Crystal, Symmetry, System, Functional, Result
tetragonal Sc5Ge2Bi, "I4/mcm, tetragonal", -, r2SCAN, log moment slope with log volume 0.10; hydrostatic bulk modulus 76.7 GPa
orthorhombic Nb3Ru, "Cmcm, orthorhombic", -, r2SCAN, colour CIELAB (L*) 86; colour CIELAB (a*) 0.00; colour CIELAB (b*) 4; colour CIELAB (C*) 4
orthorhombic Mg5HfIr6, "Cmmm, orthorhombic", -, r2SCAN, states at the Fermi level per eV per atom of its element (Hf 5d) 0.27; states at the Fermi level per eV per atom of its element (Ir 5d) 0.37
cubic Cr3Rh, "Pm-3n, cubic", -, r2SCAN, unscreened plasma energy of free electrons 2.22 eV; lowest plasmon 10.37 eV; sunlight absorbed by an opaque piece 39 %; daylight through a 10 nm film 14 %; mean interband ε2 from 800 to 2500 nm 55
monoclinic Sc2VTe4, "Cm, monoclinic", -, r2SCAN+rVV10, bulk modulus 50 GPa
rhombohedral Na6Ca3P4S16, "R3m, rhombohedral", -, r2SCAN, field gradient Vzz (Na) -0.77 ×10²¹ V/m²; field gradient's asymmetry (Na) 0.73; quadrupole coupling size (Na) 1.92 MHz; highest NQR line (Na) 1.04 MHz; field gradient Vzz (Ca) -2.83 ×10²¹ V/m²; field gradient's asymmetry (Ca) 0.83
hexagonal MgCu5, "P-62m, hexagonal", -, r2SCAN, width of hyperbolic range 0.00 eV; mean interband ε2 from 800 to 2500 nm 20
tetragonal HfTa2Si2, "P4/mbm, tetragonal", -, r2SCAN, mean Bader basin volume (Hf) 14.3 Å³; mean Bader basin volume (Ta) 16.2 Å³; mean Bader basin volume (Si) 17.2 Å³
BaPtSbO6, P312, -, r2SCAN, elastic constant (C11) 191 GPa; elastic constant (C12) 104 GPa; elastic constant (C13) 56.9 GPa; elastic constant (C33) 109 GPa; elastic constant (C44) 33.4 GPa; elastic constant (C15) 15.3 GPa
SbAs3, Pmmn, 121Sb Mössbauer spectrum, r2SCAN, isomer shift against InSb (Sb) -3.03 mm/s; quadrupole coupling (Sb) 3.65 mm/s; field gradient Vzz (Sb) -8.32 ×10²¹ V/m²; field gradient's asymmetry (Sb) 0.13
monoclinic C10H7N5O2, "Cc, monoclinic", -, r2SCAN+rVV10, elastic constant (C11) 17.6 GPa; elastic constant (C12) 8.9 GPa; elastic constant (C13) 8.4 GPa; elastic constant (C22) 26.8 GPa; elastic constant (C23) 15.7 GPa; elastic constant (C33) 22.2 GPa
tetragonal Y4ScCu5, "P4/mmm, tetragonal", -, r2SCAN, reflectance (450 nm) 33 %; reflectance (550 nm) 39 %; reflectance (633 nm) 47 %; reflectance (650 nm) 53 %